Computed values

G0W0 with spin-orbit coupling gives orthorhombic SrCsBr2Cl (space group Cmcm, no. 63) a theoretical band gap of 7.52 eV.